Computed values

Formula; Space group; Theory; Maximum thickness-extensional electromechanical coupling k_t² [%]; d33,max [pC/N]; Largest e33 over all crystal orientations [C/m2]; Largest transverse piezoelectric stress coefficient e31,f of a film clamped in plane [C/m2]; g33,max [mV m/N]; Maximum energy harvesting figure of merit e31,f²/ε [GPa]
Al3Ga3Ca4O13; P-43n, #218; r²SCAN; 1.2; 4.6; 0.32; 0.33; 75.3; 1.9
TiSrLi2O4; I-42m, #121; r²SCAN; 4.1; 9.3; 0.69; 1.15; 97.8; 13.8